First-principles data

crystal & symmetry & system & theory & remark & result \\
\hline
Al$_5$In$_2$P$_4$Sb$_3$ & Cm & neutral vacancy on the phosphorus sublattice (site 2 of 4), 70 atoms per supercell, pure elements as reference & r2SCAN+rVV10 & - & ΔE$_f$ 3.72 eV \\
(11$\bar{2}$0) MnLaSbO$_6$ surface & P312 & 10.2 Å slab & PBEsol & - & largest local spin magnetic moment μ$_{spin}$ 2.497 μB \\
monoclinic TaHfS3Se & Pm & 2D form, 3 monolayers & r2SCAN+D3(BJ) & - & energy of cleavage 0.44 J m⁻² \\
WNbTa$_2$C$_4$ & R3m & - & HSE06 & - & calculated bandgap energy 0.00 eV \\
(100) ZnPt$_3$Ti$_2$ surface & C2/m & 12.3 Å slab & SOGGA & doubtful & work function 4.14 eV \\
YNpSb2 & P4/mmm & - & PET-OMat-S (machine-learned potential) & - & volume 30.3 A^3/atom \\
(101) Ir$_5$Ru$_4$V$_4$ surface & I4/m & 10.5 Å slab & HSE12s & doubtful: it includes the strain energy of another functional's geometry & surface formation energy 3.27 J m⁻² \\
AuPd$_5$Sr$_8$ & I$\bar{4}$ & silver dopant on a palladium site (site 1 of 2), 20% Ag doping & r²SCAN & - & DOS within ~0.4 eV of E$_F$ 0.481 states/eV per atom \\